{"compound": "TlVCl3", "space_group": "P63/mmc", "method": "r2SCAN meta-GGA", "V/N [Å3/atom]": 25.0}
{"compound": "cubic TaYBa2O6", "system": "compare: mixture", "method": "DFT-LDA", "volume V calculated within the local density approximation (LDA) [Å3/atom]": 14.51, "energy of formation ΔE_f (DFT-LDA) [eV atom⁻¹]": -3.536}
{"compound": "LaLu2BiO6", "space_group": "Pmc21", "system": "no spin", "method": "DFT (PBE)", "V/N [Å3/atom]": 14.9}
{"compound": "La2RhPt4Si3", "space_group": "Ibam", "method": "r2SCAN meta-GGA", "enthalpy of formation [eV atom⁻¹]": -1.16}
{"compound": "cubic PbCdCa2", "space_group": "Fm-3m", "method": "r2SCAN meta-GGA", "shear modulus [GPa]": 27, "modulus of elasticity [GPa]": 65}
{"compound": "TlSrBr3", "space_group": "Pnma", "method": "r2SCAN meta-GGA", "enthalpy of formation [eV atom⁻¹]": -1.84}
{"compound": "orthorhombic Ti3CaO5", "space_group": "Cmcm", "method": "r2SCAN meta-GGA", "remark": "the magnetic order is undecided", "maximum local magnetic moment [Bohr magnetons]": 0.66, "saturation magnetisation μ_0M_s [T]": 0.00, "magnitude of the spin polarization at the Fermi level [%]": 0.0}
{"compound": "rhombohedral In4CsI5", "space_group": "R-3m", "method": "HSE06 hybrid DFT", "calculated direct gap E_g^dir [eV]": 1.97}